HfRuCoNi in F-43m was studied in LDA (VWN), where its density of states within about 0.2 eV of the Fermi level equals 0.876 states/eV per atom, its mean Fermi velocity equals 1.789 10⁵ m/s, its spin polarisation near the Fermi level equals -57.16 % and its largest spin moment on one atom equals 1.742 μB.
Within LAK, TaSbO5 in I4mm (at 5 GPa) is found to have a mean electron mass of 0.88 m_e.
Within HSE06 hybrid DFT, Cd4SeSTe2 in Pm is found to have a calculated band gap of 0.71 eV.
Within PET-OMat-S (machine-learned potential), intermetallic Fe3Co2Pt in P-3m1 (applied [11-20]–[0001] shear of +1.12%) is found to have an energy relative to the unstrained cell of 0.094 meV/atom and a shear stress of 0.267 GPa.